First-principles data

rev-vdW-DF2 predicts that CO adsorbed on the Mo(110) surface precovered with 5.3 × 10^14 C atoms/cm² (1.12 nm² cell) (remark: the surface itself rearranges; the layer has a lower arrangement that the search missed) has a net charge of the adsorbed species by Bader analysis of -1.15 e, a ΔΦ (after minus before adsorption) of -0.09 eV and a highest-frequency harmonic mode of the adsorbate of 1203 cm^-1.
rev-vdW-DF2 gives the surface reaction BH₂F_ads → BH₂_ads + F_ads on single-crystal W(110) (remark: this method missed its lab check) an activation energy from the adsorbed reactant of 0.50 eV and an ETS − E(gas-phase reactant) of -1.70 eV.
B3LYP-D4/C-PCM predicts that the aqueous cleavage of the Si-B bond of SiH2(OH)-BH3⁻ (a cluster model of boron-doped silicon) by HF (3 further explicit waters, etchant at 1 mol/L, direct path with no adduct) (remark: this method missed its lab check) has a G(top) − G(bottom) at 25 °C for the two points that set the ωB97M-V barrier of 67.9 kJ mol⁻¹.
r2SCAN-D4//PBE0-D3(BJ) predicts that the gas-phase reaction Nb(CH3O)5 → Nb(CH3O)4 + CH3O (remark: not checked against measurements) has a 298 K enthalpy of reaction of 370.0 kJ mol⁻¹.
PBEsol on HSE06 geometries gives the V_Zn-F_O complex in wurtzite ZnO (charge 0, spin 1/2, about C1 symmetry, nucleus: Zn with 4 O at 1.94 to 2.00 Å, 2.0 Å from the atom with the most spin, the lower in isotropic coupling's size of 2 such) a CQ(⁶⁷Zn) of 12.3 MHz and a spin density integrated over the atom's Voronoi cell of 0.012 electrons.
scalar-relativistic PBE0 predicts that a free pair of neutral beryllium and manganese atoms (lowest electronic state found, relative to the separate atoms) (remark: not checked against measurements) has an interaction potential at an internuclear distance of 0.1 Å of 7329.1 eV, an interaction potential at an internuclear distance of 0.125 Å of 5143.7 eV, an interaction potential at an internuclear distance of 0.15 Å of 3788.2 eV, an interaction potential at an internuclear distance of 0.2 Å of 2222.6 eV, an interaction potential at an internuclear distance of 0.25 Å of 1384.7 eV and an interaction potential at an internuclear distance of 0.3 Å of 904.2 eV.
HSE06 gives Cl on O's site in amorphous In-Ga-Zn oxide (In:Ga:Zn = 4:2:3) (at an O site originally bonded to Zn at 2.08 Å, In at 2.11 Å, In at 2.18 Å, In at 2.21 Å) (remark: a learned potential made the glass; not checked against measurements; one site in one model) a charge-state transition level (−/+) under the CBM of -0.88 eV.
transition-state theory on r2SCAN+rVV10 predicts that the reaction GeCl2(g) → GeCl2* (addition to dangling bonds; the Ge atom bridges the two sites) at the two atoms of the upper terrace's last dimer (bare Si and bare Si) on otherwise H-saturated Si(001)(2×1) containing rebonded SB steps (4.73 nm² cell) (remark: this method missed its lab check on barriers; a lower path may exist) has a log10(k/s⁻¹) from the adsorbed state at 400 °C of 10.0, a log10(k/s⁻¹) from the adsorbed state at 600 °C of 10.6, a log10(k/s⁻¹) from the adsorbed state at 800 °C of 11.0 and a log10(k/s⁻¹) from the adsorbed state at 1000 °C of 11.2.
HSE06 gives Hᵢ in cubic BN in F4̄3m, #216 (charge 0, spin 1/2, about C3v symmetry, nucleus: N with 4 B at 1.55 to 1.56 Å, 3.66 Å from the atom with the most spin, mean of 3 alike) a ¹⁴N isotropic hyperfine coupling constant of 8.52 MHz, a ¹⁴N dipolar HFCC A_dip (A∥ = A_iso + 2A_dip) of 0.47 MHz, a ¹⁴N quadrupole coupling constant e²qQ/h of -0.24 MHz, an EFG asymmetry (Vxx − Vyy)/Vzz of 0.14, a spin density integrated over the atom's Voronoi cell of 0.009 electrons and a s-projected spin magnetization within the atom's PAW sphere of 0.003 electrons.
r2SCAN + T-matrix and Boltzmann transport gives Mg_Ga in zinc blende GaAs in F4̄3m, #216 (charge -1, no free-carrier scattering, 1e20 defects/cm³) (remark: this method missed its lab check on dopants that give free carriers; the defect's scattering is probably a little low) a phonon thermal conductivity at 300 K with mean free paths limited to 20 nm by boundary scattering of 6.31 W/m·K, a phonon thermal conductivity at 300 K with mean free paths limited to 100 nm by boundary scattering of 13.1 W/m·K and a phonon thermal conductivity at 300 K with mean free paths limited to 1000 nm by boundary scattering of 22.8 W/m·K.
r2SCAN + Boltzmann transport with a constant mean free path predicts that monoclinic Nb₂Se in C2/m, #12 (r2SCAN structure, axes b < c < a) (remark: this method missed its lab check) has a direction-averaged ordinary low-field Hall coefficient RH at 295 K (negative for electrons) of -6.27 ×10⁻¹⁰ m³/C.
optB88-vdW//rev-vdW-DF2 predicts that the surface reaction Al(CH₃)₂F_ads → Al(CH₃)₂_ads + F_ads on single-crystal Rh(211) (remark: the same calculation in rev-vdW-DF2 missed its lab check; the barrier may be far too high, as the path may not begin at the reactant's lowest pose) has an activation energy from the adsorbed reactant of 1.28 eV and an ETS − E(gas-phase reactant) of -1.00 eV.
r2SCAN+rVV10 gives HfI4 adsorbed on a full inhibitor layer of aniline (bound by aniline + OH* → C6H6N* + H2O; 4.2 per nm²), less one molecule per cell, on a-HfO₂ (6.7 OH/nm²) (1.19 nm² cell) (remark: one patch of a glass that a learned potential made) a d_min(I_molecule–H_inhibitor) of 2.99 angstrom, a height of the precursor Hf atom above the topmost heavy atom of the undisturbed layer of 0.1 angstrom and a total Bader charge of the adsorbed molecule of 0.05 e.
rev-vdW-DF2 gives CHOH adsorbed on CH-precovered Ir(111) with 7.8 CH per nm² (1.03 nm² cell) (remark: this method missed its lab check on clean surfaces) an E_f [CH₄(g)/H₂O(g)/H₂(g) reference] of 1.28 eV and a coverage-induced change in adsorption energy from the clean surface (positive if weaker) of 0.35 eV.
LDA predicts that vacancy-compensated ZrO₂:Sr (space group Pca21, 6.25 at.% Sr on a cation basis, 3.12% of O sites empty, dopants filling neighboring cation planes ⊥ c in turn) (stress-free, Zr30Sr2O62 cell, single domain, axis 1 the long one and 3 along the polarization as counted from fluorite) (remark: not checked against measurements) has an elastic constant C11 of 363 GPa, an elastic constant C22 of 357 GPa, an elastic constant C33 of 370 GPa, an elastic constant C23 of 131 GPa, an elastic constant C13 of 134 GPa and an elastic constant C12 of 165 GPa.
DD-r2SCAN gives the Zn_Ga-W_In complex in monoclinic InGaZnO₄ in P2/m, #10 (with its cations ordered, in its lowest form at each charge) (remark: not checked against measurements) a lowest principal elastic dipole moment at charge +2 and EF = Ev (positive sign: defect expands the lattice) of -1.3 eV, a median eigenvalue of Pij for q = +2 and EF = Ev (positive = lattice expansion) of 7.2 eV and a largest principal value of the elastic dipole tensor in charge state +2 with the Fermi level at the VBM (positive for lattice expansion) of 17.4 eV.